Calculated properties

| Crystal | Space group | System | Theory | Remark | Density of states within about 0.4 eV of the Fermi level [states/eV per atom] |
|---|---|---|---|---|---|
| V4GeSiN2 | P-6m2 | point defect Al_Ge, 1 in 4 | r2SCAN+D3(BJ) | - | 0.734 |
| PtLaAs | P63/mmc | neutral point defect Pt_As, 36-atom cell | DFT-HSE06 | - | 0.206 |
| ZnCu8Mg3 | Cm | - | r2SCAN+SOC | - | 0.359 |
| AuPdRhZr | Pmmm | neutral point defect V_Au, 32-atom cell | DFT-PBEsol | doubtful: the average over energy may be far from the value at the Fermi level itself, and can even change the other way | 0.142 |